| formula | space group | system | method | remark | result |
|---|---|---|---|---|---|
| Pd2CuIn | I4/mmm | (100) surface, 10.1 Å film | DFT-r2SCAN | - | mean distance to the nearest neighbour 2.684 Å; distance between the film's outermost nuclei 8.476 Å; shortest distance between two atoms 2.652 Å |
| europium iron silicide EuFe2Si2 | I4/mmm, tetragonal | (101) facet, 7.3 Å thick | DFT-PBEsol | - | mean distance to the nearest neighbour 2.330 Å; distance between the film's outermost nuclei 6.440 Å; shortest distance between two atoms 2.210 Å |
| Zn2OS (110) surface | I-42d, tetragonal | 3.5 Å thick | DFT-HSE06 | - | mean distance to the nearest neighbour 1.968 Å; distance between the film's outermost nuclei 2.618 Å; shortest distance between two atoms 1.874 Å |
| intermetallic Co2CuAl3 (110) surface | P4/mmm, tetragonal | 6.0 Å thick | DFT-r2SCAN | - | mean distance to the nearest neighbour 2.453 Å; distance between the film's outermost nuclei 4.130 Å; shortest distance between two atoms 2.412 Å |
| intermetallic RhPd4 (10-11) surface | R-3m, rhombohedral | 4.7 Å thick | DFT-r2SCAN | - | mean distance to the nearest neighbour 2.613 Å; distance between the film's outermost nuclei 3.765 Å; shortest distance between two atoms 2.548 Å |
| beta-CsBiS2 (001) surface | - | 3.6 Å thick | DFT-HSE06 | - | mean distance to the nearest neighbour 2.708 Å; distance between the film's outermost nuclei 3.070 Å; shortest distance between two atoms 2.429 Å |
| intermetallic Y5PdIn4 (110) surface | P4/mmm, tetragonal | 5.0 Å thick | DFT-r2SCAN | - | mean distance to the nearest neighbour 3.075 Å; distance between the film's outermost nuclei 3.154 Å; shortest distance between two atoms 2.757 Å |
| Sr2Ag2PBi | P3m1 | (11-20) surface, 4.6 Å film | DFT-PBEsol | - | mean distance to the nearest neighbour 2.769 Å; distance between the film's outermost nuclei 3.685 Å; shortest distance between two atoms 2.551 Å |
| gadolinium manganite (001) surface | Pnma, orthorhombic | 10.6 Å thick | DFT-PBEsol | not the ground state | mean distance to the nearest neighbour 1.994 Å; distance between the film's outermost nuclei 9.593 Å; shortest distance between two atoms 1.873 Å |
| nickel vanadium fluoride NiV2F12 | P-1, triclinic | 2D sheet, 1-layer slab | r²SCAN+rVV10 | - | mean distance to the nearest neighbour 1.791 Å; height between the outermost atoms 6.974 Å; lattice constant a 4.787 Å; lattice constant b 5.149 Å |
| Y3ScAg2 | P4/mmm | (101) surface, 17.0 Å film | DFT-r2SCAN | - | mean distance to the nearest neighbour 3.108 Å; distance between the film's outermost nuclei 15.76 Å; shortest distance between two atoms 2.977 Å |
| intermetallic TiAuZn2 (110) surface | F-43m, cubic | 4.4 Å thick | DFT-r2SCAN | - | mean distance to the nearest neighbour 2.666 Å; distance between the film's outermost nuclei 2.947 Å; shortest distance between two atoms 2.608 Å |
| intermetallic Ni3Ag3Sn2 (11-20) surface | R-3m, rhombohedral | 6.5 Å thick | DFT-r2SCAN | - | mean distance to the nearest neighbour 2.591 Å; distance between the film's outermost nuclei 4.574 Å; shortest distance between two atoms 2.431 Å |
| intermetallic Ru2RhAl3 (10-10) surface | P-3m1, trigonal | 14.6 Å thick | DFT-r2SCAN | - | mean distance to the nearest neighbour 2.540 Å; distance between the film's outermost nuclei 13.26 Å; shortest distance between two atoms 2.483 Å |
| Sc3AuAl2 | - | (110) film, about 10 Å thick, with Ga for the outermost Al | DFT-PBEsol | - | mean distance to the nearest neighbour 2.840 Å; height between the outermost atoms 7.384 Å; distance from a replaced site to the nearest atom of the rest of the film 2.884 Å |
| Hf5Se6Te4 | Cm | sheet, 1 layer | r²SCAN+D3(BJ) | - | mean distance to the nearest neighbour 2.720 Å; height between the outermost atoms 3.874 Å; lattice constant a 3.853 Å; lattice constant b 33.24 Å |
| intermetallic MgRuGa (100) surface | Amm2, orthorhombic | 10.5 Å thick | DFT-r2SCAN | - | mean distance to the nearest neighbour 2.585 Å; distance between the film's outermost nuclei 8.667 Å; shortest distance between two atoms 2.490 Å |
| Ti2Co | I4/mcm | (100) surface, 8.7 Å film | DFT-r2SCAN | - | mean distance to the nearest neighbour 2.362 Å; distance between the film's outermost nuclei 7.558 Å; shortest distance between two atoms 2.291 Å |
| tungsten aluminum oxide WAlO4 | P2_1/c, monoclinic | (010) facet, 9.0 Å thick | DFT-r2SCAN | - | mean distance to the nearest neighbour 1.842 Å; distance between the film's outermost nuclei 8.790 Å; shortest distance between two atoms 1.797 Å |
| calcium silver gallium sulfide CaAg2GaS4 | I-42m, tetragonal | (100) facet, 6.8 Å thick | DFT-r2SCAN | - | mean distance to the nearest neighbour 2.384 Å; distance between the film's outermost nuclei 6.030 Å; shortest distance between two atoms 2.255 Å |
| potassium iron silver fluoride KFeAgF6 | C2, monoclinic | (100) facet, 8.8 Å thick | DFT-HSE06 | - | mean distance to the nearest neighbour 1.994 Å; distance between the film's outermost nuclei 7.814 Å; shortest distance between two atoms 1.810 Å |
| intermetallic CaLaCuGa (110) surface | F-43m, cubic | 12.8 Å thick | DFT-r2SCAN | - | mean distance to the nearest neighbour 3.014 Å; distance between the film's outermost nuclei 10.59 Å; shortest distance between two atoms 2.876 Å |
| calcium nickel silicide CaNiSi2 | - | film, in (11-20) orientation,, thickness ≈ 8 Å, indices referred to the ordered cell, Ba substituted for the outermost Ca | DFT-PBEsol | - | mean distance to the nearest neighbour 2.478 Å; height between the outermost atoms 6.986 Å; distance from a replaced site to the nearest atom of the rest of the film 3.245 Å |
| lead tin selenide Pb3Sn2Se5 | R-3m, rhombohedral | (11-20) facet, 6.4 Å thick | DFT-r2SCAN | - | mean distance to the nearest neighbour 2.763 Å; distance between the film's outermost nuclei 4.272 Å; shortest distance between two atoms 2.565 Å |
| Pd4CuSn | C2/m | (010) surface, 8.6 Å film | DFT-r2SCAN | - | mean distance to the nearest neighbour 2.692 Å; distance between the film's outermost nuclei 7.019 Å; shortest distance between two atoms 2.680 Å |
| intermetallic ZrAu2Ga | - | film, in (110) orientation,, thickness ≈ 9 Å, Cu substituted for the outermost Au | DFT-PBEsol | - | mean distance to the nearest neighbour 2.695 Å; height between the outermost atoms 7.063 Å; distance from a replaced site to the nearest atom of the rest of the film 2.596 Å |
| titanium tin platinum selenide Ti2SnPtSe8 | C2/m, monoclinic | 2D sheet, 1-layer slab | HSE06+D3 | - | mean distance to the nearest neighbour 2.553 Å; height between the outermost atoms 3.164 Å; lattice constant a 3.644 Å; lattice constant b 12.34 Å |
| radium cadmium phosphide RaCd2P2 | I4/mmm, tetragonal | (100) facet, 8.5 Å thick | DFT-HSE06 | - | mean distance to the nearest neighbour 2.717 Å; distance between the film's outermost nuclei 6.780 Å; shortest distance between two atoms 2.512 Å |
| Ru4Pt | P63/mmc | (10-10) surface, 4.7 Å film | DFT-r2SCAN | - | mean distance to the nearest neighbour 2.582 Å; distance between the film's outermost nuclei 3.128 Å; shortest distance between two atoms 2.556 Å |
| chromium manganese silicide CrMn2Si | Fm-3m, cubic | (110) facet, 9.8 Å thick | DFT-PBEsol | doubtful | mean distance to the nearest neighbour 2.367 Å; distance between the film's outermost nuclei 8.134 Å; shortest distance between two atoms 2.327 Å |
| intermetallic V3Ru2Fe2 (0001) surface | R-3m, rhombohedral | 5.9 Å thick | DFT-r2SCAN | doubtful | mean distance to the nearest neighbour 2.455 Å; distance between the film's outermost nuclei 4.778 Å; shortest distance between two atoms 2.389 Å |
| Fe4Ge | I4/m | (110) surface, 4.4 Å film | DFT-PBEsol | - | mean distance to the nearest neighbour 2.377 Å; distance between the film's outermost nuclei 3.469 Å; shortest distance between two atoms 2.359 Å |